CuAu-ordered In$_{0.5}$Ga$_{0.5}$P [No. 115]
functional: r2SCAN
remark: signs depend on the cell's orientation
electronic contribution to the Pockels coefficient r$_{51}$: 2.46 pm/V
electronic contribution to the Pockels coefficient r$_{13}$: 2.48 pm/V

LaY$_{3}$Sc$_{4}$O$_{12}$ [No. 6]
functional: r2SCAN
remark: signs depend on the cell's orientation
electronic contribution to the Pockels coefficient r$_{42}$: 0.00 pm/V
electronic contribution to the Pockels coefficient r$_{23}$: 0.00 pm/V
electronic contribution to the Pockels coefficient r$_{62}$: 0.06 pm/V
electronic contribution to the Pockels coefficient r$_{21}$: 0.06 pm/V
electronic contribution to the Pockels coefficient r$_{33}$: -0.06 pm/V
electronic contribution to the Pockels coefficient r$_{13}$: 0.06 pm/V

ordered BeGe$_{0.5}$Si$_{0.5}$As$_{2}$ [No. 82]
functional: r2SCAN
remark: signs depend on the cell's orientation
electronic contribution to the Pockels coefficient r$_{63}$: -1.59 pm/V
electronic contribution to the Pockels coefficient r$_{41}$: -1.59 pm/V
electronic contribution to the Pockels coefficient r$_{13}$: 0.04 pm/V
electronic contribution to the Pockels coefficient r$_{51}$: 0.04 pm/V

Lu3TaO7 [C2221]
functional: r2SCAN
remark: signs depend on the cell's orientation
electronic contribution to the Pockels coefficient r$_{41}$: 0.05 pm/V
electronic contribution to the Pockels coefficient r$_{63}$: 0.05 pm/V
electronic contribution to the Pockels coefficient r$_{52}$: 0.05 pm/V

AgGaSnSe$_{4}$ [No. 82]
functional: r²SCAN and r²SCAN+rVV10
remark: signs depend on the cell's orientation
electronic contribution to the Pockels coefficient r$_{41}$: -4.07 pm/V
electronic contribution to the Pockels coefficient r$_{63}$: -4.22 pm/V
electronic contribution to the Pockels coefficient r$_{13}$: 0.82 pm/V
electronic contribution to the Pockels coefficient r$_{51}$: 0.79 pm/V

PdSi$_{3}$P$_{4}$ [No. 121]
functional: r2SCAN
remark: signs depend on the cell's orientation
electronic contribution to the Pockels coefficient r$_{41}$: 0.30 pm/V
electronic contribution to the Pockels coefficient r$_{63}$: 0.32 pm/V

sodium trithiophosphate [No. 36]
functional: r2SCAN
remark: signs depend on the cell's orientation
electronic contribution to the Pockels coefficient r$_{51}$: -1.03 pm/V
electronic contribution to the Pockels coefficient r$_{42}$: -0.50 pm/V
electronic contribution to the Pockels coefficient r$_{13}$: -0.86 pm/V
electronic contribution to the Pockels coefficient r$_{23}$: -0.43 pm/V
electronic contribution to the Pockels coefficient r$_{33}$: 0.34 pm/V

strontium zinc oxysulfide [No. 186]
functional: r2SCAN
remark: signs depend on the cell's orientation
electronic contribution to the Pockels coefficient r$_{33}$: 1.07 pm/V
electronic contribution to the Pockels coefficient r$_{13}$: 0.03 pm/V
electronic contribution to the Pockels coefficient r$_{51}$: 0.03 pm/V